Simulation summary

| Formula | Symmetry | Method | Result |
|---|---|---|---|
| Rb2BiTaO6 | Fm-3m | r2SCAN | electronic permittivity by r2SCAN 5.53 |
| lithium scandium niobium carbide Li3Sc2Nb2C3 | P-3m1, #164 | r2SCAN | calculated band gap 0.0 eV |
| RhOF3 | P4_2/mnm, #136 | r²SCAN+rVV10 | energy of formation -1.3 eV per atom |
| PdCl3 | C2 | DD-r²SCANH with spin-orbit coupling | excess of the least direct gap over the band gap by DD-r2SCANH 0.06 eV |